First-principles data

CdSnBr$_{6}$ in R-3, rhombohedral by DFT-LDA => calculated E$_{gap}$ 0.85 eV
SnPtNi$_{6}$ in P4/mmm, tetragonal by AM05 => calculated E$_{gap}$ 0.00 eV
Ta$_{4}$SnC$_{2}$Se in P-6m2, hexagonal, under uniaxial strain of +3% in the [1-100] direction by DFT-LDA => calculated E$_{gap}$ 0.00 eV
pyrite-type GeN$_{2}$ by N12-SX => calculated E$_{gap}$ 4.01 eV